{"formula": "Gd1 In1 O6 Sc2", "sg": "P-3m1, trigonal", "xc": "MACE-MPA-0 (machine-learned potential)", "remark": "doubtful: the cell and its end members may not have kept one structure", "ΔH_mix relative to GdScO3 (P-3m1) and ScInO3 (P-3m1) [meV atom⁻¹]": 8.466}